Computed values

An O atom (bonded to 1 In and 2 Ga; 3.86 Å from the defect) at interstitial H (charge -1; as H on metal; nearest metals In at 1.8 Å, Zn at 2.0 Å, Zn at 2.4 Å, Zn at 2.5 Å and In at 3.2 Å) in amorphous InGaZnO4 with a low mass density of 5.24 g cm⁻³ was studied in LAK on r²SCAN geometries (remark: such values missed their lab check; a learned potential made the glass; usually not the lowest form at this charge), where its ¹⁷O quadrupole coupling C_Q (eQV_zz/h) equals 3.30 MHz.